Calculated properties

S in bcc Mo at the Σ = 3 symmetric tilt boundary, GB plane (112), rotation axis [1-10], replacing the most tightly squeezed molybdenum atom, one solute atom for every 0.73 nm² by r²SCAN (remark: this method missed its lab check) → segregation energy from a substitutional site in bulk Mo (negative if bound) -0.13 eV
Cl at the coincidence-site interface joining Mo(110) to TiN(001), 0.84 nm² of interface per solute atom, surface cell ratio 12:10, relative rotation 26.2°, residual TiN strain -1.9% / -4.1% by r²SCAN (remark: not checked against measurements; an idealized interface, with no sites tried inside the TiN) → segregation energy from a substitutional site in bulk Mo (negative if bound) (most stable site) -2.85 eV
Si at the coincidence interface of Mo(110) with N-terminated wurtzite AlN(000-1), substituting on the most open Mo site, one solute atom per 0.84 nm², matched at 6:5 surface cells, rotated by 19.5°, AlN strained by 1.4% and -0.6% by r²SCAN (remark: not checked against measurements; an idealized interface, with no sites tried inside the AlN) → segregation energy from a substitutional site in bulk Mo (negative if bound) 0.06 eV
aluminum segregated at the Mo(110)∥Ru(0001) coincidence interface, 1 solute per 1.05 nm², 15:16 surface unit cell match, twist angle 24.7°, Ru strain 3% and 0.9% by RPBE (remark: not checked against measurements; an idealized interface, with no sites tried inside the Ru) → segregation energy from a substitutional site in bulk Mo (negative if bound) (most stable site) -0.24 eV
interfacial Zn in the Mo(110)/Al<sub>2</sub>O<sub>3</sub>(0001) coincidence interface (alpha polymorph of Al<sub>2</sub>O<sub>3</sub>, Al-terminated), solute at the most open of the Mo sites, 0.77 nm² of interface per solute, matching 11:4 surface unit cells, rotated 7.1°, Al<sub>2</sub>O<sub>3</sub> at 2.4% and -3.9% strain by r²SCAN (remark: not checked against measurements; an idealized interface, with no sites tried inside the Al2O3; the cell's two interfaces act on each other across the thin layer) → segregation energy from a substitutional site in bulk Mo (negative if bound) -0.19 eV
Cl at the Mo(110)/bcc Ta(110) coincidence interface, 1 solute per 0.63 nm², 9:8 surface unit cell match, twist angle 19.5°, Ta strain 1.1% and 1.1% by GGA-PBEsol (remark: not checked against measurements; an idealized interface, with no sites tried inside the Ta; an atom of the conductor has entered the other material) → segregation energy from a substitutional site in bulk Mo (negative if bound) (most stable site) -1.65 eV
tungsten at the coincidence-lattice interface of molybdenum (110) with the (0001) face of β-phase Si<sub>3</sub>N<sub>4</sub>, 1.05 nm² of interface per solute atom, surface cell ratio 15:2, relative rotation 19.5°, residual Si<sub>3</sub>N<sub>4</sub> strain 3.6% / 1.5% by GGA-PBEsol (remark: not checked against measurements; an idealized interface, with no sites tried inside the Si3N4) → segregation energy from a substitutional site in bulk Mo (negative if bound) (most stable site) -0.01 eV
interfacial Co in the Mo(110)/SiO<sub>2</sub>(0001) coincidence interface (crystalline SiO<sub>2</sub>, α-quartz structure, O-terminated), solute replacing the most compressed Mo atom, one per 1.19 nm², 17:6 surface-cell coincidence, 4.7° rotation, strain on SiO<sub>2</sub> -0.9% and -4.3% by r²SCAN (remark: not checked against measurements; an idealized interface, with no sites tried inside the SiO2; the partner has distorted) → segregation energy from a substitutional site in bulk Mo (negative if bound) -0.37 eV
Cu at the coincidence interface of Mo(110) with Ta-terminated WC-type TaN(0001), substituting on the most compressed Mo site, one solute atom per 1.05 nm², matched at 15:14 surface cells, rotated by 0.4°, TaN strained by 1.4% and -0.7% by r²SCAN (remark: not checked against measurements; an idealized interface, with no sites tried inside the TaN) → segregation energy from a substitutional site in bulk Mo (negative if bound) 0.25 eV